Within DFT-r2SCAN, rhombohedral Fe3NiSi [R3m, #160] is found to have a density of 7.52 g/cc, a signed distance to the hull of all other phases (positive above) of 58 meV/atom, an atomisation energy per atom of 4.86 eV/atom and a DOS(E_F) of 0.71 per eV per atom.
trigonal CeAl2Ge2 [P-3m1, #164] was studied in r2SCAN+rVV10, where its density equals 5.17 g/cc, its signed distance to the hull of all other phases (positive above) equals -29 meV/atom, its atomisation energy per atom equals 4.49 eV/atom and its DOS(E_F) equals 0.44 per eV per atom.
orthorhombic LaPt5Sn3 [Cmcm, #63] was studied in DFT-r2SCAN, where its density equals 12.88 g/cc, its signed distance to the hull of all other phases (positive above) equals 142 meV/atom, its atomisation energy per atom equals 5.35 eV/atom and its DOS(E_F) equals 0.36 per eV per atom.
Within r2SCAN0, triclinic Y8Al7RhO24 [P-1, #2] is found to have a density of 5.65 g/cc and a signed distance to the hull of all other phases (positive above) of 8 meV/atom.
monoclinic Mg(ClO3)2·2H2O [P2_1/c, #14] was studied in r2SCAN+rVV10, where its density equals 2.35 g/cc, its signed distance to the hull of all other phases (positive above) equals 56 meV/atom and its atomisation energy per atom equals 3.32 eV/atom.
In experiments on AgSbTe2 (Fm-3m), the density is 7.12 g/cm³ (composition possibly Ag19Sb29Te52). Within DFT-PBEsol, rhombohedral AgSbTe2 [R-3m, #166] is found to have a density of 7.47 g/cc, a signed distance to the hull of all other phases (positive above) of 7 meV/atom and a DOS(E_F) of 0.30 per eV per atom.
rhombohedral PdAg6 [R-3m, #166] was studied in DFT-PBEsol, where its density equals 10.90 g/cc, its signed distance to the hull of all other phases (positive above) equals 41 meV/atom and its DOS(E_F) equals 0.28 per eV per atom.
Within r2SCAN+rVV10, trigonal SrCd2Cl6 [P-31m, #162] is found to have a density of 3.59 g/cc, a signed distance to the hull of all other phases (positive above) of 26 meV/atom and an atomisation energy per atom of 3.29 eV/atom.
orthorhombic LuMnSn2 [Pbam, #55] was studied in DFT-r2SCAN, where its density equals 8.81 g/cc, its signed distance to the hull of all other phases (positive above) equals -21 meV/atom, its atomisation energy per atom equals 3.93 eV/atom and its DOS(E_F) equals 0.46 per eV per atom.
Within r2SCAN+rVV10, monoclinic Ca2Pt2In [C2/c, #15] is found to have a density of 8.71 g/cc, a signed distance to the hull of all other phases (positive above) of -36 meV/atom, an atomisation energy per atom of 4.82 eV/atom and a DOS(E_F) of 0.31 per eV per atom.
orthorhombic ScInTe3 [Cmc2_1, #36] was studied in optB86b-vdW, where its density equals 5.52 g/cc and its signed distance to the hull of all other phases (positive above) equals 23 meV/atom.
Ca2PtN2 [C2/m] was studied in r2SCAN+rVV10, where its density equals 6.92 g/cc, its signed distance to the hull of all other phases (positive above) equals 123 meV/atom and its atomisation energy per atom equals 4.79 eV/atom.
In the lab, CsYZnTe3 (Cmcm) shows a density of 5.229 g/cm³ (orthorhombic, 153 K, X-ray density). Within DFT-r2SCAN, orthorhombic CsYZnTe3 [Cmcm, #63] is found to have a density of 5.02 g/cc, a signed distance to the hull of all other phases (positive above) of -21 meV/atom and an atomisation energy per atom of 3.50 eV/atom.
Hf2AlN MAX phase was studied in revTPSS, where its density equals 10.64 g/cc and its DOS(E_F) equals 0.32 per eV per atom.
Within DFT-r2SCAN, triclinic K2Cd(SeO4)2·2H2O [P-1, #2] is found to have a density of 3.42 g/cc, a signed distance to the hull of all other phases (positive above) of -13 meV/atom and an atomisation energy per atom of 3.63 eV/atom.
Within DFT-r2SCAN, trigonal LiGdCu2As2 [P-3m1, #164] is found to have a density of 7.36 g/cc, a signed distance to the hull of all other phases (positive above) of -14 meV/atom, an atomisation energy per atom of 4.00 eV/atom and a DOS(E_F) of 0.04 per eV per atom.
Within DFT-r2SCAN, Pd2Sn3 [P63/mmc] is found to have a density of 8.79 g/cc, a signed distance to the hull of all other phases (positive above) of 3 meV/atom, an atomisation energy per atom of 4.00 eV/atom and a DOS(E_F) of 0.30 per eV per atom.
Within r2SCAN+rVV10, Ta3SeI7 [P63mc] is found to have a density of 7.37 g/cc, a signed distance to the hull of all other phases (positive above) of -20 meV/atom and an atomisation energy per atom of 4.07 eV/atom.
Within DFT-r2SCAN, tetragonal Ta2Sn [I4/mmm, #139] is found to have a density of 14.03 g/cc, a signed distance to the hull of all other phases (positive above) of 41 meV/atom, an atomisation energy per atom of 6.43 eV/atom and a DOS(E_F) of 0.37 per eV per atom.
Within DFT-r2SCAN, KLiGd2Mo4O16 [C2/c] is found to have a density of 5.15 g/cc, a signed distance to the hull of all other phases (positive above) of -6 meV/atom and an atomisation energy per atom of 5.88 eV/atom.
orthorhombic Nb8WMo7O32 [Fmm2, #42] was studied in r2SCAN+U, where its density equals 6.11 g/cc, its signed distance to the hull of all other phases (positive above) equals 18 meV/atom and its DOS(E_F) equals 0.12 per eV per atom.
CaMg7Zn56O64 [Cm] was studied in DFT-r2SCAN, where its density equals 5.35 g/cc, its signed distance to the hull of all other phases (positive above) equals 16 meV/atom and its atomisation energy per atom equals 3.97 eV/atom.
Within DFT-r2SCAN, tetragonal CsZn4P3 [P4/mmm, #123] is found to have a density of 4.72 g/cc, a signed distance to the hull of all other phases (positive above) of -46 meV/atom and an atomisation energy per atom of 2.51 eV/atom.
Within r2SCANh, triclinic Ag7MgCd4Ge4S16 [P1, #1] is found to have a density of 4.56 g/cc and a signed distance to the hull of all other phases (positive above) of 54 meV/atom.